HSE06 hybrid DFT predicts that a two-dimensional crystal of BiSb3Se2Te4 has a conduction band minimum below the vacuum level of 4.37 eV.

HSE06 hybrid DFT predicts that a two-dimensional crystal of ZrSSe (at the lattice parameters of SnSSe) has a conduction band minimum below the vacuum level of 5.01 eV.